{"compound": "amorphous 3:2:1 indium-gallium-zinc oxide", "system": "O atom (neighbours Ga at 1.89 Å (which has 4 O), In at 2.10 Å (5 O), In at 2.13 Å (4 O); 2.52 Å from the defect) at interstitial H (charge -1; as H on metal; nearest metals Zn at 1.8 Å, In at 1.9 Å, Ga at 2.9 Å, Zn at 3.1 Å and In at 3.1 Å)", "method": "LAK ΔSCF on r2SCAN geometries", "remark": "not checked against measurements; a learned potential made the glass; usually not the lowest form at this charge; without the cell's charged background, about 0.2 eV higher per unit of positive charge", "core-level O 1s binding-energy shift (relative to its element's mean in the defect-free film) [eV]": -0.27}
{"compound": "H-terminated Ge(110) except at the reaction site", "system": "reaction SiHCl3(g) → SiCl3* + H* (dissociative adsorption) at two bonded surface atoms (bare Ge and bare Ge), A = 1.36 nm² per surface cell", "method": "r2SCAN+rVV10", "remark": "not checked against measurements", "adsorption energy before reaction (negative if bound) [eV]": -0.39, "reaction energy (from the separated reactants to the product) [eV]": -1.59}
{"compound": "Si2H6 on bare C54-phase TiSi2(001)", "system": "0.64 intact molecules per nm²", "method": "r2SCAN+rVV10", "remark": "not checked against measurements; partly dissociated, with a bond stretched by over 18%; the thin slab distorts; the surface is metastable, as it has a lower form; at best metastable, as a reacted form is lower in r2SCAN+rVV10", "adsorption energy (negative if bound) [eV]": -1.66}
{"compound": "aqueous reaction of HCl with [Al(OH)3-NH2]⁻, a cluster representing AlN in base, to break the Al-N bond", "system": "reactants plus 3 explicit H2O, preformed etchant complex conc. 1 M, incoming group attaches to the metal first", "method": "r2SCAN-D4/SMD//B3LYP-D4", "remark": "this method missed its lab check; the change with temperature is unreliable; the metal has fewer neighbors than in many solids, so may react far more easily than its film; the metal may hold too few waters; ωB97M-V's barriers on metals are below measured ones", "log10 of the Eyring rate per bond in s⁻¹ (80 °C, 1 mol/L of preassociated etchant)": 6.6}